| crystal | symmetry | case | functional | result |
|---|---|---|---|---|
| CdSbSnBr | Pmmn | +1.5% uniaxial strain along [010] | GGA-PBE | theoretical energy band gap 0.00 eV |
| orthorhombic O4SiSn | Pmma | at 6 GPa | GGA-PBE | theoretical lowest direct bandgap 2.499 eV |